Computed values

## RbPbBr3 (space group Pnma)
HSE06 hybrid DFT results
calculated band gap: 3.61 eV

## iridium indium aluminum boride (Ir32In15AlB32) (space group C2/m), (021) surface plane
r2SCAN meta-GGA results
surface formation energy: 1.65 J/m^2

## barium ruthenium oxide (Ba6Ru3O14) (space group P3), (01-11) surface plane
r2SCAN meta-GGA results
remark: on the second side of (01−11), next to Ba and O
r2SCAN E_act for H2_ads dissociation: 0.37 eV
activation barrier Ea for dissociative adsorption of H2(g) calculated with the r2SCAN functional: 0.262 eV
dissociative chemisorption energy of H2 with fragments on neighbouring sites at the r²SCAN level: 0.14 eV
transition-state energy ETS for dissociative adsorption of H2 (r²SCAN): 0.26 eV

## CaHf(BO3)2 (space group R-3)
r2SCAN meta-GGA results
bulk modulus B0: 125 GPa

## Na2CdS2 (space group P3m1), gap: HSE06, wavelength: 589, thickness: 500
r2SCAN with independent particles and HSE06's gap, where absorption reaches 1 per μm results
absorption onset (α = 1 μm⁻¹): 2.12 eV

## NaZr4S8 (space group R-3m)
r2SCAN meta-GGA results
E_form: -1.81 eV atom⁻¹

## MgZn7O8 (space group P3m1)
r2SCAN meta-GGA results
E_form: -1.79 eV atom⁻¹

## yttrium iron tungsten oxide (YFeW2O8) (space group P-1)
r2SCAN+U results
maximum on-site magnetic moment: 3.34 μ_B
magnetization: 0.00 T
energy of the lowest non-ferromagnetic order relative to the ferromagnetic state: -46 meV per magnetic atom